{"compound": "MoP", "space_group": "P-6m2", "method": "HSE06", "remark": "doubtful: it includes the strain energy of another functional's geometry", "ΔE_f [eV per atom]": -0.74}
{"compound": "Zr8In", "space_group": "No. 139", "system": "at the lattice parameters of Ti8In", "method": "r2SCAN", "average nearest-neighbor distance [Å]": 2.892, "mean bond length between the Zr site and its 12 nearest neighbours [Å]": 2.929}
{"compound": "InSeO3F", "space_group": "P21/m", "method": "r2SCAN", "average distance d_avg from In to the 7 nearest atoms [Å]": 2.196}
{"compound": "BiSeO", "space_group": "I4/mmm", "system": "-1% uniaxial strain along [001]", "method": "r2SCAN", "lowest zone-center optical phonon frequency (negative if imaginary) [cm^-1]": 50.42}